Rh(111) (clean surface), surface Rh atom (bonded to 9 Rh, and to Hf of the adsorbate; level with the adsorbate-free surface's top heavy atom) beside intact adsorbed HfCl4, coverage 1.01 per nm² by r2SCAN ΔSCF on r2SCAN+rVV10 geometries (remark: its lab check passed, but had no case like this) -> Rh 3d5/2 core-level binding energy relative to EF (calibrated against one experimental peak) 307.02 eV, binding energy offset of the rhodium 3d5/2 photoemission peak from the substrate's own peak -0.20 eV, initial-state contribution to the Rh 3d5/2 core-level shift relative to the substrate peak -0.50 eV, ΔBE_final(Rh 3d5/2) vs. substrate peak 0.30 eV